First-principles data

Na2PbCl4 (Pbam) by r2SCAN+rVV10 => density 3.62 g/cm³, energy above competing phases 57 meV/atom, cohesive energy 3.31 eV/atom
CaNi2 (P6_3/mmc) by r2SCAN => density 5.75 g/cm³, energy above competing phases 26 meV/atom, cohesive energy 3.89 eV/atom, states at Fermi level 0.74 per eV per atom
SrHgO2 (R-3m) by r2SCAN+rVV10 => density 6.69 g/cm³, energy above competing phases -131 meV/atom, cohesive energy 3.97 eV/atom
RhCuAs (P4/nmm) by r2SCAN => density 9.57 g/cm³, cohesive energy 4.24 eV/atom, states at Fermi level 0.472 per eV per atom
ilmenite-type MgSnO3 (R-3) by r2SCAN => density 5.62 g/cm³, energy above competing phases 9 meV/atom, cohesive energy 5.01 eV/atom
RbPb2Cl5 (I4/mcm) by r2SCAN+rVV10 => density 5.06 g/cm³, energy above competing phases 6 meV/atom, cohesive energy 3.39 eV/atom; vs measured: RbPb2Cl5 (monoclinic, P21/c): density 5.041 g/cm³
KAs4O6Br (P6/mmm) by vdW-DF3-opt2 => density 3.99 g/cm³, energy above competing phases -30 meV/atom
Zr2Sb (I4/mmm) by r2SCAN => density 7.42 g/cm³, energy above competing phases -26 meV/atom, cohesive energy 5.39 eV/atom, states at Fermi level 0.64 per eV per atom
nickel disilicide (Pnnm) by r2SCAN => density 4.72 g/cm³, energy above competing phases 193 meV/atom, cohesive energy 4.82 eV/atom, states at Fermi level 0.28 per eV per atom; vs measured: NiSi2 (Fm-3m): density 4.828 g/cm³ (X-ray)
SbTe3 (R-3m) by r2SCAN+rVV10 => density 6.67 g/cm³, energy above competing phases 107 meV/atom, cohesive energy 2.52 eV/atom, states at Fermi level 0.56 per eV per atom
PtHg (R-3m) by r2SCAN+rVV10 => density 18.46 g/cm³, cohesive energy 3.29 eV/atom, states at Fermi level 0.498 per eV per atom
iron(III) vanadate (Cmcm) by r2SCAN+U => density 3.96 g/cm³, energy above competing phases 4 meV/atom; vs measured: FeVO4 (phase not stated): density 3.65 g/cm³ (crystalline phase)
beryllium aluminium oxide (Fd-3m) by r2SCAN+rVV10 => density 3.73 g/cm³, energy above competing phases 53 meV/atom, cohesive energy 6.49 eV/atom; vs measured: BeAl2O4 (chrysoberyl, Pnma): density 3.71 g/cm³ (printed as specific gravity)
La2Rh3Si5 (Ibam) by r2SCAN => density 6.90 g/cm³, energy above competing phases -1 meV/atom, cohesive energy 5.75 eV/atom, states at Fermi level 0.49 per eV per atom
ReSiB2P3 (P6_3mc) by r2SCAN => density 5.77 g/cm³, energy above competing phases 90 meV/atom, cohesive energy 5.34 eV/atom
Ba(OH)Br·2H2O (P4/nmm) by r2SCAN => density 3.61 g/cm³, energy above competing phases -14 meV/atom, cohesive energy 3.89 eV/atom
Mg2Pt (I4/mcm) by r2SCAN => density 7.21 g/cm³, energy above competing phases -18 meV/atom, cohesive energy 3.77 eV/atom, states at Fermi level 0.23 per eV per atom
Ir3S8 (R-3) by r2SCAN => density 7.53 g/cm³, energy above competing phases -13 meV/atom, cohesive energy 4.53 eV/atom
rock-salt scandium monocarbide (Fm-3m) by PBE => density 3.69 g/cm³, energy above competing phases 310 meV/atom, cohesive energy 6.14 eV/atom, states at Fermi level 0.71 per eV per atom; vs measured: density 3.59 g/cm³
YAsO3 (P-1) by r2SCAN+rVV10 => density 4.76 g/cm³, cohesive energy 5.86 eV/atom
Zn2ThGe4O12 (C2/m) by r2SCAN => density 6.64 g/cm³, energy above competing phases 16 meV/atom, cohesive energy 5.23 eV/atom
PoOBr2 (P21/m) by r2SCAN+rVV10 => density 5.83 g/cm³, energy above competing phases -34 meV/atom, cohesive energy 2.85 eV/atom
Te2O3F2 (P-1) by r2SCAN+rVV10 => density 5.71 g/cm³, energy above competing phases -20 meV/atom, cohesive energy 3.76 eV/atom
K2BaO2 (R-3m) by r2SCAN+rVV10 => density 3.70 g/cm³, energy above competing phases 74 meV/atom, cohesive energy 3.74 eV/atom